crystal  symmetry  system  theory  remark  result  experiment
Zr4SiN5  No. 166  -  CHGNet 0.3.0 (machine-learned potential)  -  atomic volume 11.4 Å^3/atom  -
CaAuAs  No. 109  -  PBEsol  -  D(E) averaged from about 0.2 eV below to about 0.2 eV above EF 0.330 states/eV per atom; energy difference ΔE with respect to the P-6m2 phase 38.09 meV/atom  -
ZrGa  No. 63  -  HISS  -  D(E) averaged from about 0.2 eV below to about 0.2 eV above EF 0.412 states/eV per atom; ⟨vF⟩ 5.831 10⁵ m/s  -
scheelite-type KTcO4  No. 88  +1.6% biaxial strain parallel to (001), zero out-of-plane strain  PBEsol  without LO-TO splitting  highest optical phonon frequency at Γ 920 cm^-1  -
Al7NP6  No. 119  -  HSE06  -  calculated bandgap energy 2.21 eV  -
CsScH2P2O8  No. 14  uniaxially strained by +4.5% along [100], zero transverse strain  PBEsol  doubtful  directionally averaged hole effective mass (harmonic mean) 4.234 m0  -
TaV4Mo  No. 65  -  r2SCAN  -  atomic volume 14.5 Å^3/atom  -
Be2Zn3Se2Te3  R3m  -  PET-OMat-S (machine-learned potential)  without LO-TO splitting  highest optical phonon frequency at Γ 481 cm^-1  -
Fe5Co2Ni  No. 35  -  SOGGA  doubtful: it includes the strain energy of another functional's geometry  formation energy from the elements 0.03 eV per atom  -
NbWRh6  P-3m1  -  PBEsol  -  atomic volume 14.0 Å^3/atom  -
PdSn3  No. 64  +1% biaxial strain parallel to (001), zero out-of-plane strain  r2SCAN  -  D(E) averaged from about 0.4 eV below to about 0.4 eV above EF 0.361 states/eV per atom; strain energy per atom 2.266 meV/atom; average of the two in-plane principal stresses (tension taken as positive) 1.572 GPa  -
Ba2CuBr6  No. 139  -  PBEsol+DMFT  -  largest long-lived d-shell local moment in the paramagnetic state 0.039 μB; largest instantaneous d-electron local moment 0.362 μB; quasi-particle mass in units of the bare band mass 1.009  -
D03 Mn3Ga  -  -  PBEsol  not the ground state  calculated bandgap energy 0.00 eV  Mn3Ga (tetragonal DO22, I4/mmm): band gap 0 eV (a metal, no gap)
Mn4Pt2CuAg  No. 21  (001) plane strained biaxially by +3%  r2SCAN  -  D(E) averaged from about 0.2 eV below to about 0.2 eV above EF 0.349 states/eV per atom; largest local magnetic moment (spin contribution) 3.859 μB  -
Hf4TiC5  No. 166  -  r²SCAN+rVV10  -  D(E) averaged from about 0.2 eV below to about 0.2 eV above EF 0.129 states/eV per atom  -
C4H6O2  P21/c  -  r²SCAN+D3(BJ)  -  directionally averaged hole effective mass (harmonic mean) 4.584 m0  -